First-principles data

According to PET-OMat-S (machine-learned potential), TiCrO4 in Cmmm (remark: without LO-TO splitting) has a top zone-centre optical mode of 742 cm^-1.
At the r2SCAN+rVV10 level, a (100)-oriented surface of In3P2Sb in Imm2 (8.7 Å thin film) shows a calculated minimum direct energy gap of 1.331 eV.
At the PBE level, a neutral As vacancy (site 4 of 5) in gallium aluminum arsenide (Ga4AlAs5) in R3m (30 atoms per supercell, pure elements as reference) shows an E_form of 3.09 eV.
At the PBE level, a (10-10)-oriented surface of scandium indium gallium oxide (Sc2InGaO6) in P-3m1 (11.7 Å thin film) shows an electron affinity χ of 3.18 eV.
At the PW91 level, a (110)-oriented surface of Pt2Mo-type VNi2 (10.3 Å thin film) shows a density of states within about 0.2 eV of the Fermi energy of 0.983 states/eV per atom.
According to PBE, Mg substituting for Fe in TiFeO3 in R3c (1 in 8) has a cell spin magnetic moment of 4 Bohr magnetons and a largest atomic spin magnetic moment of 3.319 Bohr magnetons.
According to PBEsol, Fe8PbSbAs2 in I4mm has a mass per unit volume of 8.991 g/cm3, an avg. NN distance r_NN of 2.451 Å, a unit-cell parameter a of 5.386 Å, a unit-cell parameter c of 11.79 Å, an average distance from Sb to its 9 nearest neighbors of 2.657 Å and an average distance from Pb to its 9 nearest neighbors of 2.691 Å.
At the LDA level, a Ge-on-Ga substitution (site 1 of 3) in gallium aluminum nitride (GaAlN2) in Cm (on 1 of 9 sublattice sites) shows a calculated largest eigenvalue gap in the neighborhood of the Fermi level of 2.791 eV and a calculated E_LUMO − E_HOMO of 0.000 eV.
According to PBE0@PBE, Hf3SiO8 in Cmmm has a calculated minimum direct energy gap of 5.384 eV.
At the PBEsol level, the (10-10) surface of CoPd in R-3m (5.3 Å film) shows a net magnetization of 1.15 μ_B/atom.
According to PBEsol, Zn6SeTe5 in P1 has an atomic volume of 27.0 Å³ per atom.
According to r2SCAN, intermetallic CuNi3 in Pm-3m has a largest atomic spin magnetic moment of 0.607 Bohr magnetons.